the product complex of the gas-phase ligand exchange Cu(acac)2 + Si2H6 → CuH(acac) + CH3C(O)CHC(CH3)OSiH2SiH3 (doublet; acac: acetylacetonate) was studied in PBE0-D3(BJ)//ωB97X-D3(BJ) (remark: not checked against measurements), where its H(298 K) − ΣH(free reactants, 298 K) equals 61.9 kJ/mol.